First-principles data

[HSE06 at r²SCAN's lattice] Si, O interstitial adjacent to substitutional S, charge +1, C1 symmetry, local vibrational mode: the 2nd highest of 2, mainly a stretch of Si-O: harmonic wavenumber for a supercell of 64 lattice sites with single-k-point sampling = 652 cm^-1